The reaction [C4H7O2]* + MoO2Cl2 → Cl* + [C4H7O2]MoO2Cl* at a full inhibitor layer of butanoic acid (bound by nPrCOOH → C4H7O2* + ½ H2; 5.6 per nm²) on clean TiN (100) facet (surface cell area 1.78 nm², p = 10 Pa) was studied in transition-state theory on rev-vdW-DF2//r2SCAN+rVV10 (remark: not checked against measurements; from a constrained structure, not a true saddle; in the adsorbed product the ligand only bridges to the surface; the adsorbed precursor is ionized, so this holds only at about one per cell; the constraint may raise the top; the product can fall back, so it assumes a further step that takes 1 s; with estimated vibrations), where its log10 of the net turnover frequency in s⁻¹ at 250 °C, neglecting competing reactions equals -22.5, its log10 of the net turnover frequency in s⁻¹ at 400 °C, neglecting competing reactions equals -20.9 and its log10 of the net turnover frequency in s⁻¹ at 550 °C, neglecting competing reactions equals -19.9.
The reaction N-H* + RuO4 → N-RuO3(OH)* (with one of the surface's N pulled off it and onto the Ru in the product's settled form) on aminated m-HfO₂(001) (3.8 μ-NH₂ and 3.8 μ-OH per nm²) (surface cell area 1.06 nm², p = 10 Pa) was studied in transition-state theory on optB88-vdW//r2SCAN+rVV10 (remark: r2SCAN+rVV10 missed its lab check on sticking probabilities; includes a rearrangement of the surface; the slab has a lower form), where its activation energy for reaction out of the adsorbed state from the Arrhenius equation at 250 °C equals 1.44 eV, its log10 of the forward rate constant from the adsorbed state (s⁻¹) at 250 °C equals 0.2 and its base-10 logarithm of the per-site forward rate in s⁻¹ at 250 °C, assuming no reverse reaction equals -5.5.
The reaction O-[C3H9Si]* + Si(OH)(OtBu)3 → O-Si(OtBu)3* + [C3H9Si]OH (Si(OH)(OtBu)3 = tris(tert-butoxy)(hydroxy)silane) at a full inhibitor layer of (dimethylamino)trimethylsilane (bound by SiMe3(NMe2) + H* → SiC3H9* + C2H7N; 2.8 per nm²), less one molecule per cell, on amorphous SiO2 with 4.1 OH per nm² (1.45 nm² cell) was studied in optB88-vdW//r2SCAN+rVV10 (remark: not checked against measurements; one patch of a glass that a learned potential made; the slab has a lower form), where its reaction energy with the products still adsorbed, referenced to the separated reactants equals -0.15 eV and its ΔE_r for non-interacting reactants going to non-interacting products equals 0.30 eV.